Computed values

Q: What does DFT (r2SCAN) give for ZnNiLa (space group P-62m)?
A: The resistivity at 300 K is 74.0 μΩ cm.

Q: What does r2SCAN + SOC give for n-type carriers in FePSe (space group P21/c) (remark: The undoped crystal's own electrons and holes change the coefficient by 10 μV/K or more up to 10¹⁸ per cm³ at 300 K, up to 10²⁰ at 600 K and up to 10²⁰ at 900 K, and the second set's often at heavier doping and lower temperature too. Those values, of which some even have their sign reversed, hang on the gap, and on giving electrons and holes the same relaxation time. r2SCAN usually makes a gap too narrow. HSE06 gives these bands a gap of 0.94 eV)?
A: The highest power factor over relaxation time (300 K) is 6.1 ×10¹⁰ W/(m K² s), the highest power factor over relaxation time (600 K) is 20 ×10¹⁰ W/(m K² s) and the highest power factor over relaxation time (900 K) is 34 ×10¹⁰ W/(m K² s).

Q: What does r2SCAN + SOC give for holes in the valence band of pyrite-type PdSb2 (remark: The undoped crystal's own electrons and holes change the coefficient by 10 μV/K or more up to 10²¹ per cm³ at 300 K, up to 10²¹ at 600 K and up to 10²¹ at 900 K, and the second set's often at heavier doping and lower temperature too. Those values hang on the overlap, and on giving electrons and holes the same relaxation time. HSE06 gives these bands no gap)?
A: The Seebeck coefficient at 900 K (doping 1e+18 per cm³) is 25 μV/K, the Seebeck coefficient at 900 K (doping 1e+19 per cm³) is 25 μV/K, the Seebeck coefficient at 900 K (doping 1e+20 per cm³) is 26 μV/K and the Seebeck coefficient at 900 K (doping 1e+21 per cm³) is 29 μV/K.

Task: estimate the DFT (r2SCAN) result for SrBaF2 (space group R-3m).
Answer: rms displacement at 298 K (Ba, c) 0.121 Å, rms displacement at 298 K (Ba, perpendicular to c) 0.104 Å, rms displacement at 298 K (Sr, c) 0.103 Å, rms displacement at 298 K (Sr, perpendicular to c) 0.128 Å, rms displacement at 298 K (F, c) 0.118 Å and rms displacement at 298 K (F, perpendicular to c) 0.132 Å

Task: estimate the DFT (r2SCAN) result for Ca3Al3TaSi2O14 (space group P321) (remark: signs depend on the cell's orientation).
Answer: electrons' part of the Pockels coefficient (r11) 0.35 pm/V and electrons' part of the Pockels coefficient (r41) 0.00 pm/V

Q: What does DFT (r2SCAN) give for NiAs-type SnIr (space group P63/mmc)?
A: The plasma energy (a) is 7.0 eV and the plasma energy (c) is 5.3 eV.

Q: What does r2SCAN + SOC give for holes in the valence band of Ag2CaS2 (space group P-3m1)?
A: The Seebeck coefficient at 900 K (doping 1e+18 per cm³) is 761 μV/K, the Seebeck coefficient at 900 K (doping 1e+19 per cm³) is 572 μV/K, the Seebeck coefficient at 900 K (doping 1e+20 per cm³) is 375 μV/K and the Seebeck coefficient at 900 K (doping 1e+21 per cm³) is 188 μV/K.

Task: estimate the r2SCAN + SOC result for holes in the valence band of CuBiOTe (space group P4/nmm) (remark: The undoped crystal's own electrons and holes change the coefficient by 10 μV/K or more up to 10²⁰ per cm³ at 300 K, up to 10²⁰ at 600 K and up to 10²¹ at 900 K, and the second set's often at heavier doping and lower temperature too. Those values, of which some even have their sign reversed, hang on the overlap, and on giving electrons and holes the same relaxation time. r2SCAN can close a real gap. HSE06 gives these bands a gap of 0.20 eV).
Answer: highest power factor over relaxation time (with a coefficient of at least 100 microvolt per K, 300 K) 25 ×10¹⁰ W/(m K² s)